Calculated properties

DFT-PBEsol predicts that InGa4Al3N8 [R3m, rhombohedral] has a formation enthalpy of -0.79 eV atom⁻¹.
DFT (LDA) gives HgZnS2 [Cm, monoclinic] an average electron effective mass of 0.08 m0.
evGW0@PBEsol gives B5As2Sb3 [Imm2, orthorhombic] a theoretical E_gap of 1.16 eV.
DFT (LDA) gives Mg4SnSiO8 [P3m1] a volume of 11.0 Å^3/atom.